At the DD-PBE0 on HSE06 geometries level, fluorine substituting for arsenic in zincblende GaAs (charge +1, spin 1/2, about Cs symmetry, nucleus: Ga with 4 As at 2.45 to 2.46 Å, 4.04 Å from the atom with the most spin, mean of 2 alike) (remark: this charge is never the stable one; the isotropic part lacks core polarization) shows a Fermi contact term for ⁶⁹Ga of 89.9 MHz and a Ga-69 dipolar hyperfine constant A_dip (A∥ = A_iso + 2A_dip) of 5.28 MHz.
According to HSE06, a gallium–phosphorus divacancy in zincblende GaP [F-43m] (charge -1, spin 1/2, about Cs symmetry, nucleus: Ga with 4 P at 2.36 to 2.38 Å, 3.75 Å from the atom with the most spin, mean of 2 alike) (remark: this charge is never the stable one; the isotropic part lacks core polarization) has a Fermi contact term for ⁶⁹Ga of 44.6 MHz and a Ga-69 dipolar hyperfine constant A_dip (A∥ = A_iso + 2A_dip) of 2.77 MHz.
According to r2SCAN on HSE06 geometries, interstitial Co in wurtzite GaN [P63mc] (charge +2, spin 3/2, about C3v symmetry, nucleus: Ga with 4 N at 1.94 to 1.98 Å, 3.82 Å from the atom with the most spin, mean of 3 alike) (remark: the isotropic part lacks core polarization; in a test radical the isotropic part was over 25% off the all-electron value) has a Fermi contact term for ⁶⁹Ga of -1.46 MHz and a Ga-69 dipolar hyperfine constant A_dip (A∥ = A_iso + 2A_dip) of 0.47 MHz.
According to PBEsol on HSE06 geometries, carbon substituting for oxygen next to fluorine substituting for oxygen in beta-Ga2O3 (charge 0, spin 1/2, on the O site with 3 Ga at a mean 1.91 Å and the O site with 3 Ga at a mean 1.87 Å, about C1 symmetry, nucleus: Ga with 3 O at 1.87 to 1.91 Å and 1 C at 1.89 Å, 1.89 Å from the atom with the most spin) (remark: this charge is never the stable one; the isotropic part lacks core polarization) has a Fermi contact term for ⁶⁹Ga of -167 MHz and a Ga-69 dipolar hyperfine constant A_dip (A∥ = A_iso + 2A_dip) of 6.41 MHz.
At the PBEsol on HSE06 geometries level, a zinc-on-gallium antisite defect in InGaZnO4 [P2/m] (Ga and Zn ordered in rows, charge +1, spin 1, about Cs symmetry, nucleus: Ga with 5 O at 1.85 to 2.15 Å, 1.93 Å from the atom with the most spin, mean of 2 alike) (remark: the isotropic part lacks core polarization) shows a Fermi contact term for ⁶⁹Ga of -20.3 MHz and a Ga-69 dipolar hyperfine constant A_dip (A∥ = A_iso + 2A_dip) of 0.01 MHz.